First-principles data

SiO2/Si(001) under 1.5% biaxial compressive strain, Si atom (bonded to 4 O at 1.61 to 1.62 Å; bonded to the added O; 4.7 Å into the amorphous SiO2 from the interface) at interstitial O (charge -1; spin moment 1 μB; 4.1 Å into the amorphous SiO2 from the interface) in a stack; PBEsol ΔSCF on HSE06 geometries (remark: atoms' shifts narrowly missed their lab check; one small model of the interface; includes a wider rearrangement of the stack; atoms move off their sites; a lower structure may be missing; the frozen core made Si's shifts 12% too large in test molecules; includes this model's interface dipole); total minus initial-state Si 2p binding energy shift, both relative to the interior average of the defect-free Si 2.26 eV
HfO2/SiO2/Si0.75Ge0.25(001) (channel strained to Si), Si atom (bonded to 1 O at 1.63 Å, 1 S at 1.99 Å and 2 Ge at 2.45 to 2.46 Å; bonded to the added S; 0.1 Å into the Si0.75Ge0.25 from the Si0.75Ge0.25/SiO2 interface at the channel's lower face) at a Si dangling bond (backed by two Ge and one O) with added S (charge 0; spin moment 1 μB; 0.8 Å into the amorphous SiO2 from the Si0.75Ge0.25/SiO2 interface at the channel's lower face) in a stack; PBEsol ΔSCF on HSE06 geometries (remark: atoms' shifts narrowly missed their lab check; one small model of the interface; the alloy is an ordered stand-in; includes a move of the unpaired electrons, which photoemission may not show; the frozen core made Si's shifts 12% too large in test molecules); core-hole screening contribution to the Si 2p shift with respect to the same atom in the absence of the defect -0.43 eV